ErNbO4 (C2/c), (010) surface by r2SCAN → surface energy 0.81 J/m2
Bi<sub>2</sub>Ca<sub>3</sub>O (001) surface (Pbam, #55) by r2SCAN → surface energy 0.60 J/m2
vacancy-ordered double perovskite Rb2SnBr6 (Fm-3m), (111) surface by r2SCAN+rVV10 → adsorption energy of CO by the try's functional -0.204 eV, length of the adsorbed CO's bond 1.125 Å
inverse trirutile WCr<sub>2</sub>O<sub>6</sub> (110) surface (P4<sub>2</sub>/mnm, #136) by r2SCAN → surface energy 1.26 J/m2
AgSO<sub>2</sub>AsF<sub>6</sub> (P2<sub>1</sub>/c, #14) by HSE06 → theoretical band gap 4.33 eV
Cu3HfTe4 (P-43m) by r2SCAN → shear modulus 16 GPa, Young's modulus 41 GPa
MgRb<sub>4</sub>Br<sub>6</sub> (02-21) surface (R-3c, #167) by r2SCAN+rVV10 → surface energy 0.27 J/m2
PbCu2O2 (C2/c) by the study of doping limits (r2SCAN, against HSE06's band edges) → n-type doping limit below the conduction-band bottom -0.15 eV, p-type doping limit above the valence-band top -0.35 eV
OsReNb<sub>2</sub> (Fm-3m, #225) by r2SCAN → bulk modulus 283 GPa
Sc5Ni4Si6 (Immm) by r2SCAN → shear modulus 85 GPa, Young's modulus 211 GPa
AlPt<sub>3</sub> (111) surface (Pm-3m, #221) by RPA, on RPBE's structures → adsorption energy of H in the RPA -0.61 eV, adsorption energy of CO in the RPA -1.43 eV, adsorption energy of H less that of CO in the RPA 0.82 eV
Ga<sub>5</sub>Hg<sub>4</sub>CsSe<sub>12</sub> (P1, #1), V<sub>Se</sub><sup>×</sup> by r2SCAN+rVV10 → change of the net moment by a vacancy 0.00 μB
CuErBaS<sub>3</sub> (Cmcm, #63) by r2SCAN+rVV10 (remark: 4f moments left out) → net moment 0.00 μB/atom
Rh<sub>2</sub>MnZr (P4/mmm, #123) by r2SCAN → net moment 1.18 μB/atom
GaInO<sub>3</sub> (R-3, #148) by r2SCAN → bulk modulus 202 GPa
Pt<sub>2</sub>Ba<sub>3</sub>Sb<sub>3</sub> (P-62m, #189) by r2SCAN → bulk modulus 39 GPa